Calculated properties

compound & symmetry & functional & remark & result \\
\hline
Ti2CrRh & P4/mmm & DFT-r2SCAN & the magnetic order is undecided & largest atomic moment 1.62 μB; magnetisation 0.17 T; size of the spin polarisation at Fermi level 60 %; lead of parallel spins over the best other order -1 meV per magnetic atom \\
CsZnF4 & P4/mmm & DFT-r2SCAN & - & largest atomic moment 0.29 μB; magnetisation 0.00 T; size of the spin polarisation at Fermi level 0.00 %; lead of parallel spins over the best other order -12 meV per magnetic atom \\
monoclinic TaV$_{5}$C$_{6}$ & C2/m & DFT-r2SCAN & - & largest atomic moment 0.32 μB; magnetisation 0.00 T; size of the spin polarisation at Fermi level 0.00 % \\
cubic Sc$_{4}$Co$_{7}$Ge$_{6}$ & Im-3m & DFT-r2SCAN & - & largest atomic moment 0.88 μB; magnetisation 0.00 T; size of the spin polarisation at Fermi level 0.00 % \\
MnRu5Al4 & P4/mmm & DFT-r2SCAN & - & largest atomic moment 3.16 μB; magnetisation 0.00 T; size of the spin polarisation at Fermi level 0.00 %; lead of parallel spins over the best other order -12 meV per magnetic atom \\
hexagonal V$_{2}$GaN & P6$_{3}$/mmc & DFT-r2SCAN & - & largest atomic moment 0.82 μB; magnetisation 0.00 T; size of the spin polarisation at Fermi level 0.00 %; lead of parallel spins over the best other order -12 meV per magnetic atom \\
cubic Sr$_{2}$CuFeO$_{6}$ & Fm-3m & DFT-r2SCAN & - & largest atomic moment 2.53 μB; magnetisation 0.00 T; lead of parallel spins over the best other order -25 meV per magnetic atom \\
cubic Co$_{7}$RhPd$_{24}$ & Pm-3m & DFT-r2SCAN & - & largest atomic moment 2.36 μB; magnetisation 0.62 T; size of the spin polarisation at Fermi level 52 %; lead of parallel spins over the best other order 57 meV per magnetic atom \\
monoclinic MnCo$_{4}$Sn$_{6}$ & Cm & DFT-r2SCAN & the magnetic order is undecided & largest atomic moment 4.27 μB; magnetisation 0.00 T; size of the spin polarisation at Fermi level 0.00 %; lead of parallel spins over the best other order -2 meV per magnetic atom \\
Ca8Ge7VO24 & P-1 & r²SCANh & the magnetic order is undecided & largest atomic moment 0.78 μB; magnetisation 0.03 T; lead of parallel spins over the best other order 0.0 meV per magnetic atom \\
monoclinic Ta$_{2}$MoS$_{6}$ & Cm & r²SCAN+rVV10 & - & largest atomic moment 0.36 μB; magnetisation 0.00 T; size of the spin polarisation at Fermi level 0.00 %; lead of parallel spins over the best other order -6 meV per magnetic atom \\
ZrV3O9 & Cc & DFT-HSE06 & the magnetic order is undecided & largest atomic moment 0.66 μB; magnetisation 0.05 T; lead of parallel spins over the best other order 0.0 meV per magnetic atom \\